DFT results

HSE06 predicts that Mn3Y2Sb3O14 in C2/m has a high-frequency dielectric constant of 4.03, a RI of 2.01, a birefringence of 0.061, a below-gap reflectance of 0.112 and an electronic polarisability of 31.7 Å³ per formula unit.

HSE06 predicts that VO5P in C2/c has a high-frequency dielectric constant of 6.01, a RI of 2.45, a birefringence of 0.802, a below-gap reflectance of 0.177 and an electronic polarisability of 11.7 Å³ per formula unit.

r²SCAN predicts that NbRhO4 in I4_1md has a high-frequency dielectric constant of 8.63, a vibrational part of the static dielectric constant of 31.7, a RI of 2.94, a birefringence of 0.044, a below-gap reflectance of 0.242 and an electronic polarisability of 11.5 Å³ per formula unit.

r2SCAN and r2SCAN+rVV10 gives HgCd3Te4 in P-4m2 a high-frequency dielectric constant of 8.76, a vibrational part of the static dielectric constant of 4.27, a RI of 2.96, a birefringence of 0.032, a below-gap reflectance of 0.245 and an electronic polarisability of 47.7 Å³ per formula unit.

HSE06 predicts that InTeBr in P2_1/c has a high-frequency dielectric constant of 5.60, a RI of 2.37, a birefringence of 0.371, a below-gap reflectance of 0.165 and an electronic polarisability of 15.1 Å³ per formula unit.

HSE06 gives SnHg2Se4 in I-4 a high-frequency dielectric constant of 8.50, a RI of 2.92, a birefringence of 0.042, a below-gap reflectance of 0.239 and an electronic polarisability of 33.6 Å³ per formula unit.

HSE06 predicts that NaClO4·2H2O in P-1 has a high-frequency dielectric constant of 2.05, a RI of 1.43, a birefringence of 0.033, a below-gap reflectance of 0.032 and an electronic polarisability of 7.93 Å³ per formula unit.

HSE06 gives VAlGa2O6 in C2/c a high-frequency dielectric constant of 3.68, a RI of 1.92, a birefringence of 0.066, a below-gap reflectance of 0.099 and an electronic polarisability of 11.6 Å³ per formula unit.

HSE06 gives TiLa2BaN4 in Cmcm a high-frequency dielectric constant of 6.68, a RI of 2.58, a birefringence of 0.092, a below-gap reflectance of 0.195 and an electronic polarisability of 22.9 Å³ per formula unit.

r2SCAN+rVV10 and HSE06 gives CoS6F2 in P-1 (remark: has imaginary modes) a high-frequency dielectric constant of 4.40, a RI of 2.10, a birefringence of 0.357, a below-gap reflectance of 0.126, an electronic polarisability of 20.4 Å³ per formula unit and a highest LO frequency of the IR-active modes of 490 cm^-1.

HSE06 predicts that AlGaLa2O6 in C2/m has a high-frequency dielectric constant of 4.25, a RI of 2.06, a birefringence of 0.033, a below-gap reflectance of 0.120 and an electronic polarisability of 14.1 Å³ per formula unit.

HSE06 predicts that SrEr2O4 in Pnma has a high-frequency dielectric constant of 3.68, a RI of 1.92, a birefringence of 0.044, a below-gap reflectance of 0.099 and an electronic polarisability of 11.2 Å³ per formula unit.

HSE06 gives Cs2As3 in Fmmm a high-frequency dielectric constant of 5.03, a RI of 2.24, a birefringence of 0.282, a below-gap reflectance of 0.147 and an electronic polarisability of 26.6 Å³ per formula unit.

HSE06 predicts that MoSc2Sr3O9 in C2/m has a high-frequency dielectric constant of 4.41, a RI of 2.10, a birefringence of 0.021, a below-gap reflectance of 0.126 and an electronic polarisability of 24.8 Å³ per formula unit.

r²SCAN gives La4Ba3O9 in R3 a high-frequency dielectric constant of 3.96, a vibrational part of the static dielectric constant of 25.2, a RI of 1.99, a birefringence of 0.013, a below-gap reflectance of 0.110 and an electronic polarisability of 37.6 Å³ per formula unit.

r²SCAN gives V2Te2O9 in Fdd2 a high-frequency dielectric constant of 4.98, a vibrational part of the static dielectric constant of 15.2, a RI of 2.23, a birefringence of 0.059, a below-gap reflectance of 0.145 and an electronic polarisability of 23.6 Å³ per formula unit.